Calculated properties

Tm2Pd4SnSb [No. 166] by DFT (PBE) => bulk modulus B0 109 GPa
La3Pd4Zn4 [No. 71] by DFT (r2SCAN) => bulk modulus B0 86 GPa